Simulation summary

DFT-PBEsol gives ordered Ge0.5Si0.5O2 (space group P2_1) an orientationally averaged effective hole mass (harmonic average) of 2.657 m₀.
DFT-PBE gives Ga2Al2Se3S3 (space group P1) (2 + 2 superlattice) (remark: doubtful) an orientationally averaged effective hole mass (harmonic average) of 0.862 m₀.
DFT (r2SCAN) predicts that ordered InP0.5As0.5 (space group P-4m2) has an orientationally averaged effective hole mass (harmonic average) of 0.102 m₀, an isotropic shear modulus μ (Hill approximation) of 31.50 GPa, a VRH Young's modulus of 80.98 GPa, a stiffness matrix element C11 of 112.1 GPa, a stiffness matrix element C12 of 27.61 GPa and a stiffness matrix element C13 of 49.17 GPa.
DFT-PBE gives ordered PbHf0.5Zr0.5O3 (space group P4mm) (2/2 superlattice) an orientationally averaged effective hole mass (harmonic average) of 0.568 m₀.
PBE+D3(BJ) gives BaCaNCl (space group R3m) (remark: doubtful) an orientationally averaged effective hole mass (harmonic average) of 4.463 m₀.
LDA+U gives Cu2ScGaO4 (space group P-3m1) (1/1 superlattice) (remark: doubtful) an orientationally averaged effective hole mass (harmonic average) of 2.193 m₀.
DFT-PBE predicts that Cd3SSeTe (space group Cm) (remark: doubtful) has an orientationally averaged effective hole mass (harmonic average) of 0.153 m₀.
GLLB-SC gives ZrSnSSe3 (space group P3m1) (1/1 superlattice) an orientationally averaged effective hole mass (harmonic average) of 0.584 m₀.
DFT-PBEsol gives ordered GaSb0.25P0.25As0.5 (space group Pc) (2/2 superlattice) (remark: doubtful: the gap is so narrow that the bands may be inverted) an orientationally averaged effective hole mass (harmonic average) of 0.066 m₀.
DFT (r2SCAN) predicts that ZrSnS3Te (space group P2) (2/2 superlattice) has an orientationally averaged effective hole mass (harmonic average) of 2.538 m₀.
optB88-vdW predicts that KLaTi2O6 (space group Pmm2) (remark: doubtful) has an orientationally averaged effective hole mass (harmonic average) of 1.415 m₀.
PBEsol+D3 gives ordered LaAl0.5Ga0.5O3 (space group P4/mmm) (1/1 superlattice) (remark: doubtful) an orientationally averaged effective hole mass (harmonic average) of 0.917 m₀.
DFT-PBE gives Li2AgAuPd2O4 (space group Pmm2) (1 + 1 superlattice) an orientationally averaged effective hole mass (harmonic average) of 0.431 m₀.
DFT (LDA) gives CsCl-type CsBr (remark: doubtful) an orientationally averaged effective hole mass (harmonic average) of 0.997 m₀.
DFT (LDA) predicts that InAl2PAs2 (space group Imm2) has an orientationally averaged effective hole mass (harmonic average) of 0.179 m₀.
SCAN predicts that ordered ZnSe0.5Te0.25S0.25 (space group Pm) (1/1 superlattice) has an orientationally averaged effective hole mass (harmonic average) of 0.314 m₀.
DFT-PBE gives Zn2STe (space group P-4m2) an orientationally averaged effective hole mass (harmonic average) of 0.246 m₀.
DFT (r2SCAN) predicts that ordered ScTa0.5Nb0.5O4 (space group Cmmm) (2/2 superlattice) has an orientationally averaged effective hole mass (harmonic average) of 2.067 m₀.
WC predicts that Sc2GaN3 (space group Immm) has an orientationally averaged effective hole mass (harmonic average) of 0.423 m₀.
DFT-PBE gives BaSrZrSnO6 (space group P4mm) (1/1 superlattice) an orientationally averaged effective hole mass (harmonic average) of 1.306 m₀.
DFT (LDA) gives ZrSnS4 (space group P3m1) an orientationally averaged effective hole mass (harmonic average) of 0.707 m₀.
DFT-PBEsol predicts that ScInAlGaO6 (space group R3) (1 + 1 superlattice) (remark: doubtful) has an orientationally averaged effective hole mass (harmonic average) of 2.518 m₀.
revPBE predicts that WSeS (space group P-3m1) (2/2 superlattice) has an orientationally averaged effective hole mass (harmonic average) of 0.730 m₀.
DFT-PBE gives ordered KCl0.5I0.25Br0.25 (space group P2/m) (1/1 superlattice) (remark: doubtful) an orientationally averaged effective hole mass (harmonic average) of 1.545 m₀.
DFT-PBE predicts that Zn2SeS (space group P3m1) (4 + 4 superlattice) has an orientationally averaged effective hole mass (harmonic average) of 0.358 m₀.
DFT (r2SCAN) gives InAlO3 (space group Cm) an orientationally averaged effective hole mass (harmonic average) of 2.901 m₀.
r2SCAN+D3(BJ) gives ordered In0.5Al0.5Sb0.25As0.5P0.25 (space group Pmm2) (1/1 superlattice) (remark: doubtful) an orientationally averaged effective hole mass (harmonic average) of 0.354 m₀.
DFT-PBE predicts that Ag2YInTe4 (space group P2221) (2 + 2 superlattice) has an orientationally averaged effective hole mass (harmonic average) of 0.500 m₀.
DFT-PBE gives GaPO4 (space group C2221) an orientationally averaged effective hole mass (harmonic average) of 3.323 m₀.
DFT (r2SCAN) predicts that Ba2AsPBr2 (space group P1) (1/1 superlattice) (remark: doubtful: the gap is so narrow that the bands may be inverted) has an orientationally averaged effective hole mass (harmonic average) of 1.065 m₀.
DFT-PBE predicts that ordered Mg0.5Zn0.5SnSe2 (space group Pm) (2/2 superlattice) has an orientationally averaged effective hole mass (harmonic average) of 0.503 m₀.
DFT-PBE predicts that half-Heusler ZrNiGe has an orientationally averaged effective hole mass (harmonic average) of 0.613 m₀.